a mean-field microkinetic model on rev-vdW-DF2 (worse than guessing on published processes) predicts that the MoOCl4/Al(CH3)3 thermal ALD process for Mo on Mo(110) (doses: 10 Pa for 2 s then 100 Pa for 10 s, with 5 s purges) (remark: this model missed its lab check; saturation is unsure, as dense layers rebuild the surface; no growth of Mo, with solid C favoured; that may be false, as this functional puts deposition too far uphill) has a net Mo GPC at 100 °C of 0.00 atoms/nm² and a net Mo GPC at 200 °C of 0.00 atoms/nm².